DFT results

At the r2SCAN+rVV10 level, a (110) slab in vacuum with 10 cation layers cleaved from bulk rock-salt MgO (space group Fm-3m) (2×2 cell, with 7 H2O taken up on each face per 50 Å² cell) (remark: not checked against measurements) shows a mean bond length in cation layer 1 (counted from the surface, mean of both faces) of 2.064 Å, a mean bond length in cation layer 2 (counted from the surface, mean of both faces) of 2.066 Å, a mean bond length in cation layer 3 (counted from the surface, mean of both faces) of 2.091 Å, a mean bond length in cation layer 4 (counted from the surface, mean of both faces) of 2.095 Å and a mean bond length in cation layer 5 (counted from the surface, mean of both faces) of 2.093 Å. At the LDA on r2SCAN geometries level, shear displacement of 1/2[1-11] across the (110) slip plane in tungsten disilicide (WSi₂) (space group I4/mmm, #139) (between atomic planes 2.29 Å apart, under 2% compressive biaxial strain in the plane) (remark: not checked against measurements) shows a unstable stacking fault energy (relaxed only along the normal) of 2548 mJ/m². According to ωB97M-V//ωB97X-D3(BJ), the gas-phase dissociation 1,3-C4F6 → C2F3 + C2F3 (parent molecule: hexafluoro-1,3-butadiene) (remark: not checked against measurements) has a bond dissociation energy at 0 K of 5.52 eV. According to HSE06-D3//r2SCAN+rVV10, acetone adsorbed on amorphous SiO2 with 4.1 OH per nm² (coverage 0.69 per nm², reacted: its O on 1 Si, 1 of its C on 1 O, inserted into a surface bond, and in the surface 1 Si-O bond opened) (remark: the same calculation in r2SCAN+rVV10 missed its lab check; one small patch, and a learned potential made the glass; the surface is metastable, as it has a lower form; other products may be lower) has a reactive adsorption energy from the gas (negative if exothermic) of -1.29 eV. At the DLPNO-CCSD(T)/CBS//B3LYP-D4 plus ωB97M-V/SMD solvation level, the wet-etch step in which aqueous F⁻ breaks the Si-C bond of the SiC or SiCO model cluster SiF₃-CH(SiH₃)₂ (3 further explicit waters, etchant at 1 mol/L, associative path) (remark: this method missed its lab check) shows a Gibbs energy barrier at 25 °C (largest rise from the reactants or any minimum reached first, even off the path) of 124.7 kJ/mol and a log10 of the Eyring rate per bond in s⁻¹ (25 °C, 1 mol/L of etchant) of -9.1. According to B3LYP-D4/C-PCM with no outer waters, aqueous [Mn(C3H2O4)(H2O)4] (octahedral, sextet, ligand bound by 2 carboxyl O; ligand, in any protonation state: malonate) has a highest harmonic wavenumber of 3835 cm-1. At the ωB97X-D3(BJ) level, an intermediate of the gas-phase oxidative addition RhCl(PF3) + SiH2Cl2 → RhH(SiHCl2)Cl(PF3) (triplet, with both the old and the new bonds) shows an entropy at 298 K and 1 bar relative to the separated reactants of -152.8 J/(mol K), a Rh-Cl distance (additional bond between the two reactants) of 2.68 Å, a Rh-Cl Mayer bond order (additional bond between the two reactants) of 0.30, a total Hirshfeld charge on the first reactant's atoms of -0.09 e and a net spin population on the first reactant's atoms of 1.80. At the r2SCAN with HSE06 band edges level, H in an interstitial position in calcium fluoride (CaF₂) (space group Fm-3m, #225) shows a highest stable charge of 1 e and a lowest stable charge of -1 e. According to rev-vdW-DF2, a single tantalum atom substituted into the copper lattice 3.6 Å beneath the (100) face has a height of Ta above the clean surface's top atoms of -3.51 Å, a displacement of Ta from the lattice site of 0.04 Å, a distance from Ta to the nearest Cu of 2.59 Å, a Bader charge of Ta of 1.02 e and a largest displacement of a host atom of 0.16 Å. At the optB88-vdW//rev-vdW-DF2 level, SiH₃Cl(ads) → SiH₂Cl(ads) + H(ads) on Si-terminated TaSi₂(10-12) (remark: the same calculation in rev-vdW-DF2 missed its lab check; it probably has a faster way to split) shows an activation barrier from the adsorbed reactant of 0.05 eV and an energy of the transition state relative to the gas-phase reactant of -0.75 eV. At the r2SCAN meta-GGA level, yttrium and fluorine co-doped monoclinic ZrO₂ (P21/c) with cation-site and anion-site dopant fractions of 6.25% and 3.12% respectively (stress-free, one quasi-random Zr30Y2O62F2 cell) (remark: not checked against measurements) shows an energy relative to the polar Pca21 phase of -42.1 meV per formula unit. According to r2SCAN-D4//ωB97X-D3(BJ), H-atom loss on electron ionization of gaseous CF₃OCH₃ (products: CF₃OCH₂⁺ + H + 2 e⁻) (parent molecule: methyl trifluoromethyl ether) has a thermochemical threshold energy at 0 K of 12.30 eV.